Simulation summary

FeCo₄ (110) in #139, t_film = 6.9 Å | DFT-PBEsol | net magnetization 1.90 μ_B/atom
ScGaIn2O6 in R3 | WC (remark: doubtful: it includes the strain energy of another functional's geometry) | mixing energy relative to ScInO₃ and GaInO₃ in the R-3 structure 13.56 meV atom⁻¹
Fe2B in I4/mcm | DFT-r2SCAN | net magnetization 1.48 μ_B/atom [experimental value: saturation moment per atom = 1.27 μB (CuAl2 type)]
nickel monoaluminide (NiAl), thin (110)-oriented layer, thickness ≈ 12 Å, Pt substituted for the outermost Al | DFT-PBEsol | mean nearest-neighbour distance 2.432 Å | thickness excluding van der Waals radii 10.28 Å | distance from a substituted site to the nearest host atom in the film 2.482 Å
LiBSe₂ in #156 | PET-MAD-S 1.6 (machine-learned potential) | volume 18.4 Å³ per atom
ZrTi₄N₅ (001) in #71, t_film = 15.2 Å | DFT-PBEsol | mean nearest-neighbour distance 2.063 Å | film thickness (nucleus to nucleus) 13.60 Å | shortest interatomic distance 1.969 Å
Sn₃SSe₅ in #8, free-standing 2D crystal, layer count 1 | DFT (LDA) (remark: doubtful) | electron effective mass m* 0.32 m0
Al₂PAs (11-20) in #156, t_film = 11.9 Å | HSEsol | conduction band minimum below the vacuum level 3.71 eV
Cd₃ZnTe₄ in #38 | DFT-PBEsol | E_form -0.37 eV per atom
WS2 in P63/mmc, sheet, 1 layer | PET-OMat-S+D3(BJ) (machine-learned potential) | energy of cleavage 0.53 J/m2
W₂PN₃ in #8 | DFT-r2SCAN | K_0 298 GPa
Al₃In₃P₄As₂ in #8 | DFT-HSE06 (remark: doubtful: it includes the strain energy of another functional's geometry) | mixing energy relative to In₃P₂As and Al₃P₂As in the Cm structure 17.06 meV atom⁻¹